Computed values

When the (001) surface plane of Ca1 La2 Pd1 in No. 62 (9.6 Å film) is calculated with HSE06, the WF is 3.02 eV.